Simulation summary

an O vacancy near the interface of SiO2 on Si3N4, 2.7 Å into the amorphous SiO2 from interface 1, at a site bonded to 2 Si by TASK (remark: one site in one model; the same calculation in HSE06 missed its lab check) -> +2/+1 trap level above the valence band edge of amorphous Si₃N₄ 0.28 eV, +1/0 trap level above the valence band edge of amorphous Si₃N₄ 0.24 eV, 0/-1 trap level above the valence band edge of amorphous Si₃N₄ 3.51 eV